{"formula": "SrCuPdGa2", "sg": "No. 119", "xc": "GGA-PBEsol", "mean atomic volume [Å^3/atom]": 19.2}
{"formula": "Sn3S4Se2", "sg": "No. 8", "xc": "LDA", "calculated energy band gap [eV]": 0.76}